Compound  Case  Functional  Remark  Result
amorphous HfO2 with 6.7 F per nm²  bis(ethylcyclopentadienyl)ruthenium adsorbed on a full inhibitor layer of aniline (bound by aniline → aniline*; 3.3 per nm²), less one molecule per cell,, 1.19 nm² cell, gas at 10 Pa  transition-state theory on optB88-vdW//r2SCAN+rVV10  not checked against measurements; one patch of a glass that a learned potential made; the slab has a lower form; with estimated vibrations  lg θeq for molecular adsorption at 250 °C, with no reactions considered -2.0
pristine (100) surface of TiN  reaction [C6H5N]H* + LaCp3 → [C6H5N]La(C5H5)2* + CpH (LaCp3 = tris(cyclopentadienyl)lanthanum) at a full inhibitor layer of aniline (bound by aniline → C6H6N* + ½ H2; 4.5 per nm²), less one molecule per cell,, 1.78 nm² surface unit cell  optB88-vdW//r2SCAN+rVV10  not checked against measurements; from a constrained structure, not a true saddle  transition-state energy referenced to the reactants at infinite separation 1.86 eV; Ea from the adsorbed state 3.07 eV
bare Ru(0001) slab  reaction [C4H9O3Si]H* + Ru(EtCp)2 → [C4H9O3Si]Ru(EtCp)* + EtCpH (Ru(EtCp)2 = bis(ethylcyclopentadienyl)ruthenium) at a full inhibitor layer of butyltrihydroxysilane (bound by Si(nBu)(OH)3 → SiC4H11O3* + ½ H2; 5.1 per nm²), less one molecule per cell,, 1.57 nm² surface unit cell, gas-phase pressure of 10 Pa  transition-state theory on r2SCAN+rVV10  not checked against measurements; a higher saddle may lie on the way; the reference layer relaxed to a lower form; with estimated vibrations  log10 of the first-order pre-exponential factor for reaction of the adsorbed species in s⁻¹ at 250 °C 12.8
a-SiO₂ slab with 4.1 surface OH per nm²  bis(N,N'-diisopropylacetamidinato)cobalt adsorbed on a full inhibitor layer of (dimethylamino)trimethylsilane (bound by SiMe3(NMe2) + H* → SiC3H9* + C2H7N; 2.8 per nm²), less one molecule per cell,, 1.45 nm² surface unit cell  optB88-vdW//r2SCAN+rVV10  not checked against measurements; one patch of a glass that a learned potential made; the slab has a lower form  molecular E_ads, negative for exothermic adsorption -1.21 eV